Simulation summary

1. gaseous La(OH)(OEt), name: ethoxo(hydroxo)lanthanum: ωB97M-V//ωB97X-D3(BJ) (remark: not checked against measurements) adiabatic ionization energy 4.76 eV
2. gaseous Cr(CO)4(PMe3), name: tetracarbonyl(trimethylphosphine)chromium: r²SCAN-D4//ωB97X-D3(BJ) (remark: not checked against measurements; the double hybrid and the other functionals disagree; a ground state's spin is unsure) adiabatic ionization energy 7.35 eV
3. gaseous NiF(iPr-amd), name: (N,N'-diisopropylacetamidinato)fluoronickel: PBE0-D3(BJ)//ωB97X-D3(BJ) (remark: not checked against measurements; a ground state's spin is unsure) adiabatic ionization energy 7.43 eV
4. gaseous FeF2(CO)2, name: dicarbonyldifluoroiron: CCSD(T)//ωB97X-D3(BJ) (remark: not checked against measurements; a ground state's spin is unsure) adiabatic ionization energy 8.98 eV, adiabatic electron affinity 1.81 eV, anion vertical detachment energy 2.59 eV
5. gaseous SbCl2(NEtMe), name: dichloro(ethylmethylamido)antimony: ωB97M-V//ωB97X-D3(BJ) (remark: not checked against measurements; the ion is at best metastable) adiabatic ionization energy 8.02 eV
6. gaseous NbF4(OiPr), name: tetrafluoro(isopropoxo)niobium: B2GP-PLYP-D3(BJ)//ωB97X-D3(BJ) (remark: not checked against measurements; the ion is at best metastable) adiabatic ionization energy 10.30 eV
7. gaseous Cr(CO)4(OH2), name: aquatetracarbonylchromium: PBE0-D3(BJ)//ωB97X-D3(BJ) (remark: not checked against measurements; the double hybrid and the other functionals disagree; a ground state's spin is unsure) adiabatic ionization energy 6.94 eV
8. gaseous CrO(OEt)2, name: diethoxooxochromium: ωB97M-V//ωB97X-D3(BJ) (remark: not checked against measurements) adiabatic ionization energy 8.33 eV
9. gaseous NbF4(SMe2), name: (dimethyl sulfide)tetrafluoroniobium: ωB97M-V//ωB97X-D3(BJ) (remark: not checked against measurements) adiabatic ionization energy 7.18 eV
10. gaseous MoCl4(py), name: tetrachloro(pyridine)molybdenum: ωB97M-V//ωB97X-D3(BJ) (remark: not checked against measurements) adiabatic ionization energy 8.20 eV
11. gaseous Te(NHtBu), name: (tert-butylamido)tellurium: ωB97M-V//ωB97X-D3(BJ) (remark: not checked against measurements; a ground state's spin is unsure; spin-contaminated) adiabatic ionization energy 7.52 eV
12. gaseous SbCl2(NEt2), name: dichloro(diethylamido)antimony: CCSD(T)//ωB97X-D3(BJ) (remark: not checked against measurements; the ion is at best metastable) adiabatic ionization energy 8.05 eV
13. gaseous Co(allyl)(CO)2, name: (allyl)dicarbonylcobalt: CCSD(T)//ωB97X-D3(BJ) (remark: not checked against measurements; a large triples correction; spin-contaminated) adiabatic ionization energy 7.24 eV
14. gaseous Ti(CH2tBu)Cl3, name: trichloro(neopentyl)titanium: r²SCAN-D4//ωB97X-D3(BJ) (remark: not checked against measurements; the ion is at best metastable) adiabatic ionization energy 8.73 eV
15. gaseous Ir(CO)(thf), name: carbonyl(tetrahydrofuran)iridium: ωB97M-V//ωB97X-D3(BJ) (remark: not checked against measurements) adiabatic ionization energy 7.10 eV
16. gaseous Mn(EtCp)(OH), name: (ethylcyclopentadienyl)(hydroxo)manganese: ωB97M-V//ωB97X-D3(BJ) (remark: not checked against measurements) adiabatic ionization energy 7.42 eV, vertical electron affinity 0.14 eV
17. gaseous Co(SiH3)(CO), name: carbonyl(silyl)cobalt: ωB97M-V//ωB97X-D3(BJ) (remark: not checked against measurements; spin-contaminated) adiabatic ionization energy (the cation is rearranged) 7.52 eV
18. gaseous SbH(OSiMe3), name: hydrido(trimethylsiloxo)antimony: ωB97M-V//ωB97X-D3(BJ) (remark: not checked against measurements) adiabatic ionization energy 7.54 eV
19. gaseous Mn(CO)(NCMe), name: (acetonitrile)(carbonyl)manganese: ωB97M-V//ωB97X-D3(BJ) (remark: not checked against measurements; spin-contaminated) adiabatic ionization energy (the cation is rearranged) 5.32 eV